Computed values

Calculations on the reaction Ir(EtCp)(CO)2* → Ir(EtCp)(CO)* + CO* on Ir(111) precovered with 5.6 NH per nm² (1.61 nm² cell) with optB88-vdW//rev-vdW-DF2 (remark: the same calculation in rev-vdW-DF2 missed its lab check on clean surfaces' barriers; the layer rearranges into a higher form than its reference, and a lower one may exist; an adsorbate's ring lies on the surface, and has nearly left its metal; the layer has a lower arrangement that the search missed; the barrier may be too high, as the path starts above the reactants' lowest state; the search may have missed a lower arrangement of the layer) yield an intrinsic activation energy of the surface step, from the adsorbed reactant of 1.03 eV.
Calculations on the reaction Mo(CH3C(O)CHC(CH2)O)(acac)* → Mo(acac)* + CH3C(O)CHC(CH2)O* on Mo(111) (acac: acetylacetonate) with rev-vdW-DF2 (remark: this method missed its lab check; close to its periodic image, so may depend on the cell's size; the barrier may be far too high, as the path may not begin at the reactant's lowest pose) yield an intrinsic activation energy of the surface step, from the adsorbed reactant of 0.65 eV.
With optB88-vdW//rev-vdW-DF2, we obtain for (CH3)3CNH2* → CH3C(CH2)(CH3)NH2* + H* on Rh(111) precovered with 9.9 F/nm² (1.01 nm² cell) (remark: the same calculation in rev-vdW-DF2 missed its lab check on clean surfaces' barriers) an intrinsic activation energy of the surface step, from the adsorbed reactant of 0.70 eV and a difference in gas-referenced transition-state energy between the covered and clean surfaces (covered − clean) of -1.07 eV.
Calculations on the reaction AlCl3* → AlCl2* + Cl* on Al/Ni-terminated NiAl(110) precovered with 3.7 (Cp) per nm² (1.64 nm² cell) with optB88-vdW//rev-vdW-DF2 (remark: the same calculation in rev-vdW-DF2 missed its lab check on clean surfaces' barriers; an adsorbed state may be short-lived; the saddle has no imaginary mode on a rigid slab) yield an intrinsic activation energy of the surface step, from the adsorbed reactant of 1.31 eV.
With optB88-vdW//rev-vdW-DF2, we obtain for Al(acac)I2* → AlI2* + acac* on the Al-terminated Ni2Al3(10-11) surface (acac: acetylacetonate) (remark: the same calculation in rev-vdW-DF2 missed its lab check; DFT didn't follow the whole path) an intrinsic activation energy of the surface step, from the adsorbed reactant of 0.65 eV and an energy of the activated complex relative to the reactant in the gas phase of -2.37 eV.
Calculations on the reaction Pt(CH3)(Cp)* → Pt(Cp)* + CH3* on Pt(111) with rev-vdW-DF2 (remark: this method missed its lab check; an adsorbate's ring lies on the surface, and has nearly left its metal) yield an intrinsic activation energy of the surface step, from the adsorbed reactant of 0.59 eV.
With optB88-vdW//rev-vdW-DF2, we obtain for SiH3CH3(ads) → CH3(ads) + SiH3(ads) on Si-terminated MoSi2(112) (tetragonal phase) precovered with 6.5×10¹⁴ Br atoms/cm² (1.24 nm² cell) (remark: the same calculation in rev-vdW-DF2 missed its lab check on clean surfaces' barriers; the surface itself rearranges; the layer has a lower arrangement that the search missed; the layer rearranges into a higher form than its reference, and a lower one may exist) an intrinsic activation energy of the surface step, from the adsorbed reactant of 2.48 eV.
With r2SCAN+rVV10//rev-vdW-DF2, we obtain for the reaction Cu(Me-amd)* → Cu(CH3NC(CH3)NCH2)* + H* on Al/Cu-terminated η2-CuAl(001) (axes b < c < a) (Me-amd: N,N'-dimethylacetamidinate) (remark: the same calculation in rev-vdW-DF2 missed its lab check; the barrier may be too low, as DFT didn't follow the whole path) an intrinsic activation energy of the surface step, from the adsorbed reactant of 1.62 eV and an energy of the activated complex relative to the reactant in the gas phase of -3.35 eV.
Calculations on H loss from adsorbed SiHCl3 to give SiCl3* and H* on the Ni/Si termination of NiSi(111) after preadsorption of 8.6 CO/nm² (1.16 nm² cell) with RPBE//rev-vdW-DF2 (remark: the surface itself rearranges; the reactant is unbound in this method, so this means little) yield an intrinsic activation energy of the surface step, from the adsorbed reactant of 2.89 eV.
Calculations on the reaction Al(N(CH3)2)2I* → Al(N(CH3)2)I* + N(CH3)2* on Al/Cu-terminated θ-CuAl2(101) with RPBE//rev-vdW-DF2 yield an intrinsic activation energy of the surface step, from the adsorbed reactant of 0.52 eV and an energy of the activated complex relative to the reactant in the gas phase of -0.38 eV.
With r2SCAN+rVV10//rev-vdW-DF2, we obtain for the reaction CN* → C* + N* on Al/Co-terminated CoAl(110) precovered with 4.4 N per nm² (0.91 nm² cell) (remark: the same calculation in rev-vdW-DF2 missed its lab check on clean surfaces' barriers; the surface itself rearranges; the energy of spin polarization is rev-vdW-DF2's; the slab's lower magnetic state isn't used) an intrinsic activation energy of the surface step, from the adsorbed reactant of 2.50 eV and a difference in gas-referenced transition-state energy between the covered and clean surfaces (covered − clean) of 0.67 eV.
Calculations on the reaction Ti(CH3)(Cp)* → Ti(CH3)* + (Cp)* on Si/Ti-terminated C54-TiSi2(131) (axes a < b < c) with rev-vdW-DF2 (remark: this method missed its lab check; the saddle has no imaginary mode on a rigid slab; the surface itself rearranges; the barrier may be too low, as DFT didn't follow the whole path; a much lower path may exist; DFT didn't follow the whole path) yield an intrinsic activation energy of the surface step, from the adsorbed reactant of 1.89 eV.
Calculations on Al(CH3CH(CH2)CH3)Cl2* decomposition to Al(CH3CH(CH2)CH3)Cl* + Cl* over the Al/Ru-terminated (110) surface of RuAl with rev-vdW-DF2 (remark: this method missed its lab check) yield an intrinsic activation energy of the surface step, from the adsorbed reactant of 0.21 eV and an energy of the activated complex relative to the reactant in the gas phase of -2.35 eV.
With rev-vdW-DF2, we obtain for the loss of one H atom from adsorbed CH3OH to the Ru(10-15) surface, leaving CH3O* and H*, at a C2H5 precoverage of 5.9 per nm² (1.35 nm² cell) (remark: this method missed its lab check on clean surfaces' barriers; the layer has a lower arrangement that the search missed; the search may have missed a lower arrangement of the layer) an intrinsic activation energy of the surface step, from the adsorbed reactant of 0.65 eV and a difference in gas-referenced transition-state energy between the covered and clean surfaces (covered − clean) of 0.74 eV.
Calculations on Ni(C2H5)Cl* → Ni(C2H4)Cl* + H* on Ni(111) with optB88-vdW//rev-vdW-DF2 (remark: the same calculation in rev-vdW-DF2 missed its lab check) yield an intrinsic activation energy of the surface step, from the adsorbed reactant of 0.66 eV.
Calculations on Cl loss from adsorbed Al(CH3)2Cl to give Al(CH3)2* and Cl* on the Al/Ir termination of IrAl(110) after preadsorption of 9.8 F atoms nm⁻² (1.02 nm² cell) with r2SCAN+rVV10//rev-vdW-DF2 (remark: the same calculation in rev-vdW-DF2 missed its lab check on clean surfaces' barriers; the surface itself rearranges; the layer rearranges into a higher form than its reference, and a lower one may exist; an adsorbed state may be short-lived; it may split as it lands; the layer has a lower arrangement that the search missed; the saddle has no imaginary mode on a rigid slab; the search may have missed a lower arrangement of the layer; may include a further rebuilding of the surface) yield an intrinsic activation energy of the surface step, from the adsorbed reactant of 0.05 eV.
Calculations on the reaction Co(iPr-amd)2* → Co(CH3CH(CH3)NC(CH2)NCH(CH3)CH3)(iPr-amd)* + H* on Si-terminated CoSi2(111) precovered with 0.7 iPr-amd per nm² (1.49 nm² cell, iPr-amd: N,N'-diisopropylacetamidinate) with optB88-vdW//rev-vdW-DF2 (remark: the same calculation in rev-vdW-DF2 missed its lab check on clean surfaces' barriers; the barrier may be far too high, as the path may not begin at the reactant's lowest pose) yield an intrinsic activation energy of the surface step, from the adsorbed reactant of 1.62 eV and an energy of the activated complex relative to the reactant in the gas phase of -0.33 eV.
Calculations on the reaction Si2Cl6* → 2 SiCl3* on Co/Si-terminated CoSi(100) precovered with 2.6 acac per nm² (1.56 nm² cell, acac: acetylacetonate) with r2SCAN+rVV10//rev-vdW-DF2 (remark: the same calculation in rev-vdW-DF2 missed its lab check on clean surfaces' barriers; a lower path, on which other bonds change too, may exist; the slab's lower magnetic state isn't used) yield an intrinsic activation energy of the surface step, from the adsorbed reactant of 2.42 eV and an energy of the activated complex relative to the reactant in the gas phase of 1.87 eV.
Calculations on the elementary step Al(CH3)2Br* → Al(CH3)2* + Br* on D0₂₃-type ZrAl3(110) with Al termination with r2SCAN+rVV10//rev-vdW-DF2 (remark: the same calculation in rev-vdW-DF2 missed its lab check) yield an intrinsic activation energy of the surface step, from the adsorbed reactant of 0.05 eV and an energy of the activated complex relative to the reactant in the gas phase of -1.62 eV.